Calculated properties

compound; space group; method; remark; STH binding energy [eV]
CaLiN; No. 62; DFT (r2SCAN); no self-trapped carrier was found; 0.00